DFT results

Compound  Space group  Case  Functional  Remark  Result
gas-phase dissociation FeCp2⁺ → FeCp⁺ + Cp  -  -  ωB97M-V//ωB97X-D3(BJ)  not checked against measurements  0 K dissociation energy 4.31 eV
extra Cu atom in densified amorphous SiO2  -  charge +1, mean over cells  r2SCAN  the glass is a bond-switching model  Bader atomic charge of Cu at the TS of the hop 0.76 e; total spin moment at the transition state (TS) of the hop 0 μ_B; first-neighbor distance of Cu at the saddle point for migration 1.97 Å; host strain energy at the saddle point of the hop 0.63 eV
a-InGaZnO4  -  Zn atom (bonded to 4 O at 1.88 to 2.05 Å), defect-free, quenched sample 4  r²SCAN with semicore states  such values missed their lab check; a learned potential made the glass  ⁶⁷Zn quadrupole coupling constant (C_Q) -23.4 MHz
amorphous In-Ga-Zn oxide (In:Ga:Zn = 3:1:2)  -  Zn atom (bonded to 4 O; 3.42 Å from the defect) at an O vacancy (charge +2; the missing O was bonded to 3 In and 1 Zn; nearest metals In at 2.4 Å, In at 2.4 Å, In at 2.4 Å, Zn at 2.9 Å and In at 3.2 Å)  r2SCAN  not checked against measurements; a learned potential made the glass; without the cell's charged background, about 0.2 eV higher per unit of positive charge; with the core hole its sign may differ  initial-state Zn 1s binding energy relative to the average for zinc in the defect-free film 0.51 eV; initial-state Zn 1s core-level binding energy shift relative to the same atom in the defect-free structure 0.45 eV
a free-standing (100) film of 6 cation layers cut from polar orthorhombic (Pca21) Hf0.5Zr0.5O2  -  polar axis c, Hf and Zr in alternate planes, with 3 H2O taken up on each face per 26 Å² cell  one-shot HSE06 on r²SCAN+rVV10 orbitals and geometries  this method missed its lab check; some molecules are loosely bound and turn easily; sensitive to the arrangement of H; the k-mesh can miss a band edge  E_vac − E_VBM(bulk) at the positive polar surface 6.00 eV; IP (bulk VBM, P⁻ surface) 7.30 eV
near-interface C_Si in SiO2/4H-SiC (polar faces)  -  1.4 Å into the 4H-SiC from interface 2, the C face, (000-1), of 4H-SiC against SiO2, at a site bonded to 4 C  r2SCAN  one site in one model; shallow levels aren't counted; includes a wider rearrangement of the stack  lowest-formation-energy charge state with the Fermi level at the valence band edge of 4H-SiC 2 e; defect charge state with the Fermi level at the conduction band edge of 4H-SiC 0.00 e
reaction of adsorbed TaF5 with adsorbed H to form adsorbed TaF4 and adsorbed HF on the Si-terminated (10-12) facet of TaSi2  -  -  rev-vdW-DF2  this method missed its lab check; the barrier may be too low, as DFT didn't follow the whole path  reaction barrier referenced to the separately adsorbed reactants 1.61 eV
non-polar orthorhombic (Pbcn) HfO2 with Sn on 3.12% of the cation sites  -  stress-free, one quasi-random Hf31SnO64 cell  HSE06 on r²SCAN+rVV10 geometries  not checked against measurements  calculated E_g (counting any defect levels) 6.1 eV
(0001)-oriented α-Al2O3 with its surface hydroxylated to 15.3 bridging OH per nm²  -  In atom (bonded to 3 C, and to O of the surface) of intact adsorbed InMe3, coverage 0.73 per nm²  r²SCAN+rVV10  -  shortest In–C bond length 2.19 Å; largest bond length d(In–C) 2.20 Å; d(In–O_surf) 2.33 Å; vertical distance above the highest heavy atom of the adsorbate-free surface 2.4 Å
amorphous In-Zn-O with In:Zn = 5:1  -  In atom (neighbours O at 2.04, 2.10, 2.17, 2.25, 2.25 and 2.34 Å; nearest metal Zn at 2.98 Å; 3.95 Å from the defect) at an O vacancy holding two H (charge +1; as two H on metals; the missing O was bonded to 4 In and 1 Zn; nearest metals Zn at 1.9 Å, In at 2.4 Å, In at 2.6 Å, In at 2.8 Å and In at 2.8 Å)  HSE06 on r²SCAN geometries  a learned potential made the glass; the structure isn't a minimum in HSE06; this form is never the stable one in HSE06  atomic s spin population ρ_s in the PAW sphere -0.001 electrons; atomic p spin population (PAW sphere) -0.001 electrons; d-projected spin population within the atomic PAW sphere 0.000 electrons
HgPd  P213  r2SCAN structure  LAK + Boltzmann transport with a constant mean free path  not checked against measurements  Δρ_⊥/ρ_0 (orbital, averaged over three axes, Bλ = 100 T·nm) 2.5 %; Δρ_⊥/ρ_0 (orbital, averaged over three axes, Bλ = 1000 T·nm) 61 %; orbital LMR at B × MFP = 100 T nm (mean of three axes) 2.1 %; orbital LMR at B × MFP = 1000 T nm (mean of three axes) 39 %
gaseous AsCl2(SMe)  -  name: dichloro(methanethiolato)arsine  binary-encounter-Bethe (BEB) theory on Hartree-Fock orbitals with an ωB97M-V threshold  not checked against measurements  peak electron-impact total ionization cross section (TICS) 15.9 Å²; incident electron energy at maximum ionization cross section 67 eV